DFT results

Calculations on the reaction Ru(tmm)(CO)3 → Ru(tmm)(CO)2* + CO (Ru(tmm)(CO)3 = tricarbonyl(trimethylenemethane)ruthenium) at a full inhibitor layer of octylphosphonic acid (bound by OctPO3H2 + OH* → PC8H18O3* + H2O; 4.1 per nm²) on amorphous SiO2 surface with an OH density of 4.1 nm⁻² (cell footprint 1.45 nm², gas pressure set to 10 Pa) with transition-state theory on HSE06-D3(BJ)//r2SCAN+rVV10 (remark: not checked against measurements; from a constrained structure, not a true saddle; one patch of a glass that a learned potential made; the final products' energy is unknown; the slab has a lower form; with estimated vibrations) yield a log10 of the net rate per site in s⁻¹, ignoring competing reactions (150 °C) of -73.5, a log10 of the net rate per site in s⁻¹, ignoring competing reactions (250 °C) of -59.8 and a log10 of the net rate per site in s⁻¹, ignoring competing reactions (350 °C) of -50.5.
With transition-state theory on rev-vdW-DF2//r2SCAN+rVV10, we obtain for the reaction Ru(tmm)(CO)3 → C7H5O3Ru* + H* (by C-H scission; Ru(tmm)(CO)3 = tricarbonyl(trimethylenemethane)ruthenium) at a full inhibitor layer of butyltrihydroxysilane (bound by Si(nBu)(OH)3 → SiC4H11O3* + ½ H2; 5.1 per nm²), less one molecule per cell, on Ru (0001), bare (cell footprint 1.57 nm², gas pressure set to 10 Pa) (remark: not checked against measurements; an unconfirmed saddle; assumes that the H is carried off; the reference layer relaxed to a lower form; with estimated vibrations) a log10 of the net rate per site in s⁻¹, ignoring competing reactions (150 °C) of -14.1, a log10 of the net rate per site in s⁻¹, ignoring competing reactions (250 °C) of -11.7 and a log10 of the net rate per site in s⁻¹, ignoring competing reactions (350 °C) of -10.0.
With transition-state theory on ωB97M-V//r2SCAN+rVV10, we obtain for tetrakis(dimethylamido)hafnium adsorbed on a full inhibitor layer of dichlorodimethylsilane (bound by SiMe2Cl2 + H* → SiC2H6Cl* + HCl; 3.3 per nm²), less one molecule per cell, on amorphous HfO2 surface with an OH density of 6.7 nm⁻² (cell footprint 1.19 nm², gas pressure set to 10 Pa) (remark: not checked against measurements; one patch of a glass that a learned potential made; with estimated vibrations) a log10 of the equilibrium fractional coverage by the intact molecule, ignoring reactions (250 °C) of -7.6.
Calculations on the reaction Si3H8 → SiH2(SiH3)* + SiH3* on bare (100)-oriented Si0.5Ge0.5 surface reconstructed into a p(2×2) pattern of tilted dimers (cell footprint 1.22 nm², gas pressure set to 10 Pa) with transition-state theory on HSE06-D3(BJ)//r2SCAN+rVV10 (remark: r2SCAN+rVV10 missed its lab check on sticking probabilities; a higher saddle may lie on the way; a lower path may exist; an unconfirmed saddle; one random arrangement of the alloy; with estimated vibrations) yield a log10 of the net rate per site in s⁻¹, ignoring competing reactions (150 °C) of 4.4, a log10 of the net rate per site in s⁻¹, ignoring competing reactions (250 °C) of 4.3, a log10 of the net rate per site in s⁻¹, ignoring competing reactions (350 °C) of 4.1 and a log10 of the net rate per site in s⁻¹, ignoring competing reactions (450 °C) of 3.5.
With transition-state theory on rev-vdW-DF2//r2SCAN+rVV10, we obtain for MoCl5 adsorbed on a full inhibitor layer of pinacolborane (bound by HBpin → BC6H12O2* + ½ H2; 2.7 per nm²) on W (110), bare (1.48 nm² supercell) (remark: not checked against measurements; each molecule is taken to wait as the bound ion; it binds more strongly between the inhibitors; the adsorbed precursor is ionized, so this holds only at about one per cell; with estimated vibrations) a Arrhenius activation energy of molecular desorption (400 °C) of 1.66 eV, a log10 of the rate constant of molecular desorption in s⁻¹ (250 °C) of 0.8, a log10 of the rate constant of molecular desorption in s⁻¹ (400 °C) of 4.4 and a log10 of the rate constant of molecular desorption in s⁻¹ (550 °C) of 6.6.
With transition-state theory on optB88-vdW//r2SCAN+rVV10, we obtain for the reaction WCl5 → WCl4* + Cl* at a full inhibitor layer of aniline (bound by aniline → C6H6N* + ½ H2; 4.5 per nm²) on bare TiN(100) (1.78 nm² cell, gas at 10 Pa) (remark: not checked against measurements; from a constrained structure, not a true saddle; its electronic state is in doubt; the adsorbed precursor is ionized, so this holds only at about one per cell; the top may be a constrained point on the way into the layer; with estimated vibrations) a Arrhenius activation energy of the reaction from the adsorbed state (400 °C) of 1.52 eV and a log10 of the forward rate per site in s⁻¹, ignoring the reverse reaction (400 °C) of -6.7.
Calculations on the reaction MoCl5 → MoCl4* + Cl* at a full inhibitor layer of pinacolborane (bound by HBpin → BC6H12O2* + ½ H2; 2.6 per nm²) on bare Mo(110) (1.54 nm² cell, gas at 10 Pa) with transition-state theory on r2SCAN+rVV10 (remark: not checked against measurements; each molecule is taken to wait as the bound ion; from a constrained structure, not a true saddle; the adsorbed precursor is ionized, so this holds only at about one per cell; the top may be a constrained point on the way into the layer; with estimated vibrations) yield a Arrhenius activation energy of the reaction from the adsorbed state (400 °C) of 1.36 eV, a log10 of the prefactor of the reaction from the adsorbed state in s⁻¹ (400 °C) of 12.4 and a log10 of the rate constant of the reaction from the adsorbed state in s⁻¹ (400 °C) of 2.2.
With transition-state theory on r2SCAN+rVV10, we obtain for the reaction C4H10O3P* → C4H10O2P* + O* at a full inhibitor layer of butylphosphonic acid (bound by BuPO3H2 → PC4H10O3* + ½ H2; 5.4 per nm²) on Cu (111), bare (1.48 nm² supercell) (remark: this method missed its lab check on layers' densities and losses; other bonds change too; the products may lie far above their lowest places; with estimated vibrations) a log10 of the reverse rate constant in s⁻¹ (250 °C) of 10.1.